Calculated properties

monoclinic ordered Hf₂.₅Ti₀.₅Rh₄In (P2/m, monoclinic) | PET-OMAD-S (machine-learned potential) | highest zone-centre vibration of the computed cell: 237.8 cm⁻¹ | energy of mixing from Hf3Rh4In and Ti3Rh4In in the R-3m structure: 2.805 meV/atom
Mg2GeO4 (Fd-3m), Si substituting for O, 1 in 32 | GGA-PBEsol | calculated gap between filled and empty levels: 0.101 eV